Relaxed structures from a DFT study of the gas-phase ligand exchange BBr(CH2CH3)2 + Zn(C2H5)2 → B(CH2CH3)3 + Zn(C2H5)Br

They can include metastable forms and fragments. Learned potentials proposed many of the starting structures.

A free molecule (1 B, 6 C and 15 H atoms, singlet), relaxed in ωB97X-D3(BJ):
22
pbc="F F F"
C -1.449 2.172 0.566
H -1.869 2.256 -0.449
H -1.389 3.191 0.981
H -2.182 1.615 1.172
C -0.087 1.476 0.554
H 0.648 2.082 -0.011
H 0.342 1.458 1.576
B -0.001 -0.002 0.005
C -1.311 -0.745 -0.471
H -2.011 -0.727 0.388
H -1.811 -0.092 -1.212
C -1.184 -2.168 -1.019
H -2.162 -2.588 -1.306
H -0.74 -2.849 -0.276
H -0.539 -2.201 -1.912
C 1.392 -0.745 -0.047
H 1.275 -1.677 0.541
H 1.527 -1.12 -1.08
C 2.641 0.012 0.409
H 3.548 -0.609 0.339
H 2.552 0.346 1.456
H 2.812 0.913 -0.202

The reactants' complex (1 B, 1 Br, 8 C, 20 H and 1 Zn atoms, singlet), relaxed in ωB97X-D3(BJ):
31
pbc="F F F"
C 2.435 -0.192 -0.338
H 3.528 -0.06 -0.341
H 1.996 0.765 -0.665
H 2.184 -0.95 -1.093
C 1.923 -0.585 1.048
H 2.194 0.175 1.801
H 2.448 -1.503 1.389
B 0.417 -0.965 1.245
Br -0.573 -1.656 -0.286
C -0.293 -0.889 2.635
H 0.459 -1.14 3.406
H -0.475 0.194 2.786
C -1.587 -1.673 2.857
H -1.977 -1.524 3.876
H -2.369 -1.363 2.148
H -1.429 -2.754 2.712
Zn -0.498 1.081 -1.568
C -0.416 0.435 -3.417
H -0.427 1.311 -4.091
H -1.359 -0.104 -3.626
C 0.777 -0.468 -3.763
H 0.761 -0.801 -4.816
H 0.793 -1.377 -3.139
H 1.741 0.046 -3.604
C -0.666 2.015 0.155
H -0.471 3.091 -0.004
H 0.137 1.686 0.84
C -2.035 1.837 0.83
H -2.094 2.336 1.814
H -2.28 0.774 0.993
H -2.848 2.254 0.213
